Simulation summary

Calculations on Vac_Al in Al₂La [Fd-3m, No. 227] with PBEsol + dilute-defect thermodynamics (remark: not checked against measurements) yield an effective defect formation energy in the stoichiometric compound at low temperature of 1.48 eV.
With HISS, we obtain for interstitial hydrogen close to the interface between Al₂O₃ and GaN(0001) (interface 2: Al₂O₃ on the (000-1) N-terminated face of GaN, site 5.1 Å into the GaN, bonded to 1 N at q = +1, to 3 Ga at q = -1) (remark: one site in one model; a metastable level in HSE06; the same calculation in HSE06 missed its lab check) an energy of the 0/-1 transition level relative to the valence-band edge of GaN of 2.35 eV.
With DFT (PBEsol), we obtain for Be migration by the interstitial mechanism in HfO2 [Pca21] (path: the lowest for long-range travel along one line, charge +2) (remark: not checked against measurements) a migration energy barrier of 0.83 eV, a migration volume (positive if pressure raises the barrier) of -0.4 Å³, a strain derivative of the migration barrier for biaxial strain in the (001) plane (tensile positive) of 13 meV/% and a strain sensitivity of the diffusion (migration) barrier, ∂Em/∂ε, uniaxial stress along [100], tension positive of 18 meV/%.
With transition-state theory on ωB97M-V//r2SCAN+rVV10, we obtain for the reaction C3H9OSi* + H2O → C3H10OSi + OH* at a full inhibitor layer of (dimethylamino)trimethylsilane (bound by SiMe3(NMe2) + H* → SiC3H9* + C2H7N; 2.7 per nm²) on OH-terminated amorphous Al₂O₃ (7.2 OH nm⁻²) (A = 1.11 nm², P = 10 Pa) (remark: r2SCAN+rVV10 missed its lab check on layers' densities and losses; a higher saddle may lie on the way; one patch of a glass that a learned potential made; other bonds change too; the slab has a lower form) an Arrhenius activation energy of the reaction from the adsorbed state at 250 °C of 1.33 eV, a log10(k/s⁻¹) from the adsorbed state at 250 °C of -0.2, a log10 of the rate constant of the reverse reaction in s⁻¹ at 250 °C of 6.4 and a base-10 logarithm of the reactive sticking coefficient, 250 °C of -9.3.
Calculations on a Ga atom (bonded to 4 O; 3.81 Å from the defect) at an O vacancy (charge 0; the missing O was bonded to 1 In and 2 Ga; nearest metals Ga at 1.5 Å, Ga at 1.7 Å, In at 2.4 Å, In at 3.2 Å and Ga at 3.6 Å) in amorphous InGaZnO₄ generated with a cooling rate of 3 K/ps with LAK on r2SCAN geometries (remark: such values missed their lab check; a learned potential made the glass) yield a C_Q(⁷¹Ga) of 27.1 MHz.
With scalar-relativistic r2SCAN, we obtain for an isolated system of one neutral nitrogen atom and one neutral iodine atom (lowest state found, a positive value means I is the positive end of the dipole) an electric dipole moment at an internuclear distance of 1.1 Å of 1.17 D, an electric dipole moment at an internuclear distance of 1.2 Å of 1.76 D, an electric dipole moment at an internuclear distance of 1.3 Å of 2.16 D, an electric dipole moment at an internuclear distance of 1.4 Å of 2.38 D, an electric dipole moment at an internuclear distance of 1.5 Å of 2.47 D and an electric dipole moment at an internuclear distance of 1.6 Å of 2.44 D.
Calculations on the gas-phase dissociative ionization e⁻ + ZnH(NEtMe) → ZnH⁺ + NEtMe + 2 e⁻ with CCSD(T)//ωB97X-D3(BJ) (remark: not checked against measurements) yield an Eth (thermochemical, 0 K) of 11.08 eV.
Calculations on Ta_C in 4H-SiC (substitutional site 2a, coordination number 4 with Si ligands, mean bond length at the site 1.89 Å) with r2SCAN meta-GGA yield a nearest-neighbor Ta-C distance (charge state -1) of 2.27 Å and a Ta displacement from the ideal lattice site, charge state -1 of 0.98 Å.
With scalar-relativistic PBE0, we obtain for an isolated system of one neutral sodium atom and one neutral rubidium atom (lowest-energy electronic solution found, head-on encounter, energy as ECM) (remark: not checked against measurements) a classical turning point at 1 eV of 2.297 Å, a classical turning point at 3 eV of 1.963 Å, a classical turning point at 10 eV of 1.602 Å, a classical turning point at 30 eV of 1.286 Å, a classical turning point at 100 eV of 0.942 Å and a classical turning point at 300 eV of 0.697 Å.
Calculations on the gas-phase reaction TiF → Ti + F with r2SCAN-D4//PBE0-D3(BJ) (remark: a ground state's spin is unsure) yield a bond strength as the dissociation enthalpy at T = 298 K of 628.4 kJ mol⁻¹.
With DFT (PBEsol), we obtain for the band of the rock of SiH3 bonded to N (mixed with the skeletal bend at Si bonded to four N; the higher in wavenumber of 2 such; one mode per cell) at the reacting site after the step N-H* + SiH3(NiPr2) → N-SiH3* + HNiPr2 on β-Si₃N₄(0001) with 6.0 NH₂/nm² and 6.0 NH/nm² (cell covering 1.5 square nanometres) (remark: not checked against measurements; the product may have lower forms) an IR intensity per cell with the field normal to the surface of 19 km/mol.
Calculations on an ordered monolayer of the thiol C8H18S (R-SH → RS* + H*, R = octyl, H* on a surface anion) on bare AlN(10-10) (4.32 molecules per nm², 2 per cell) with r2SCAN+rVV10 on rev-vdW-DF2 geometries (remark: not checked against measurements) yield a per-molecule reaction energy ΔEr (from the uncoated surface and gaseous reactant, ΔEr < 0 favorable) of -3.68 eV.
With HSE06 ΔSCF on r2SCAN+rVV10 geometries, we obtain for a Cl atom (bonded to Mo; Cl-Mo 2.30 Å; one of 2 alike) of intact adsorbed MoOCl4 on dried amorphous SiO₂ surface with strained, exposed Si and a free OH density of 1.4 nm⁻² (surface concentration Γ = 0.69 nm⁻²) (remark: not checked against measurements; one small patch, and a learned potential made the glass; the surface is metastable, as it has a lower form; at best metastable, as a reacted form is lower; less sure, as electrons probably drifted into a level that the hole pulls down) a chemical shift ΔEb of the chlorine 2p3/2 binding energy relative to chlorine bonded to molybdenum in MoOCl₄ vapour of -0.27 eV.
With r2SCAN-D4//ωB97X-D3(BJ), we obtain for the gas-phase silylation RhCp(CO)2 + SiH4 → Rh(SiH3)(CO)2 + CpH (remark: not checked against measurements; a lower saddle may exist) a 298 K enthalpy of the transition structure for elementary step 1 of 2 on the singlet PES relative to infinitely separated reactants of 121.7 kJ mol⁻¹.
Calculations on As on Sn's site in rutile SnO2 [P42/mnm] (charge +1, atom: O with 1 As at 1.88 Å and 2 Sn at 2.13 to 2.15 Å, 1.9 Å from the defect) with r2SCAN meta-GGA yield a ground-state q_Bader(O) of -1.22 e and a Bader charge difference Δq of O (defective minus pristine crystal) of 0.07 e.
Calculations on TiClBr → TiBr + Cl (gas phase) with r2SCAN-D4//ωB97X-D3(BJ) (remark: not checked against measurements) yield a bond dissociation energy D_0 of 4.98 eV.
With HSE06 on r2SCAN geometries, we obtain for an O atom (bonded to 2 Ga and 1 Zn at 1.85 to 1.91 Å) in a-Ga-Zn-O (cation ratio Ga:Zn = 5:1) (melt-quench model no. 2, without defects) (remark: such values missed their lab check; a learned potential made the glass) a C_Q(¹⁷O) of 5.72 MHz.
With optB88-vdW//rev-vdW-DF2, we obtain for the reaction SiH2Cl2* → SiHCl2* + H* on Ni/Si-terminated NiSi(111) precovered with 1.9 acac per nm² (1.54 nm² cell, acac: acetylacetonate) (remark: the same calculation in rev-vdW-DF2 missed its lab check on clean surfaces' barriers; it binds differently on the clean surface; the clean surface's cell may differ in width) a ΔETS relative to the clean surface (gas-phase reference for both) of -0.24 eV.
With HSE06 hybrid DFT, we obtain for the Fᵢ-Fᵢ complex in Si (most stable geometry for each charge state) (remark: the pair may not be bound) a relaxation volume of the defect with charge +2, electron chemical potential at the VBM of 26.1 Å³, a ΔV_rel (q = +2, EF = EC) of 20.4 Å³, a minimum dE_f/dε over defect orientations for biaxial tensile strain in the (001) plane, q = +2, EF at the VBM of -202 meV/%, a max. slope of formation energy vs. (001) biaxial tensile strain across orientational variants of the defect, q = +2, EF = VBM of -199 meV/%, a rate of change of the formation energy with uniaxial-stress tensile strain along [110], q = +2, Fermi energy at the valence band edge, lowest value over orientations of -169 meV/% and a maximum strain derivative of the defect formation energy over orientations, uniaxial tension along [110], charge state +2, Fermi level at the VBM of -17 meV/%.
Calculations on Si on Zr's site in monoclinic ZrO2 [P21/c] (net spin 0 μB at charge 0 and 1 μB at charge -1, in a metastable form at charge 0) with HSE06 hybrid DFT yield an ε(0/-1) − Ev of 4.48 eV and an Ec − ε(0/-1) of 0.81 eV.
Calculations on Mg-doped m-Hf₀.₅Zr₀.₅O₂ (P21/c), 9.38 cat% Mg, with 4.69% compensating O vacancies (no applied stress, one SQS realization with cell contents Zr₁₅Hf₁₄Mg₃O₆₁) with DFT-LDA yield a mean strain-clamped static permittivity, electronic plus ionic of 17.3, an ε_min^S (static, smallest principal value) of 15.2, an ε2^S (static, ε1^S ≤ ε2^S ≤ ε3^S, principal values) of 18.0 and a greatest principal value of the static relative permittivity tensor at zero strain change of 18.7.
Calculations on an ordered monolayer of the thiol C6HF5S (R-SH → RS* + ½ H2, R = pentafluorophenyl) on pristine Au(111) (3.43 molecules/nm², 2 per cell) with rev-vdW-DF2 (remark: not checked against measurements; without the metal adatoms that real thiolates bind; without the herringbone reconstruction) yield a per-molecule reaction energy ΔEr (from the uncoated surface and gaseous reactant, ΔEr < 0 favorable) of -0.80 eV and a ΔE_rxn per unit area (vs uncoated surface + gas, negative if exothermic) of -2.7 eV/nm².
With LAK on r2SCAN geometries, we obtain for an In atom (bonded to 5 O at 2.08 to 2.20 Å) in amorphous InGaZnO_x (In/Ga/Zn molar ratio 4/2/3) (melt-quench model no. 1, without defects) (remark: such values missed their lab check, which had only other elements; a learned potential made the glass) a nuclear quadrupole interaction constant C_Q(¹¹⁵In) of 115 MHz.
With harmonic transition-state theory on rev-vdW-DF2, we obtain for the formation of Al(N(CH₃)₃)* and H* from AlH(N(CH₃)₃)* on the (0001) face of ruthenium (remark: this method missed its lab check on barriers) a log10 of the forward rate constant in s⁻¹ at 200 °C of 13.0, a log10 of the forward rate constant in s⁻¹ at 300 °C of 13.1, a log10 of the forward rate constant in s⁻¹ at 400 °C of 13.1 and a lg(k_rev/s⁻¹) at 300 °C, site-normalised, unit coverages of 12.4.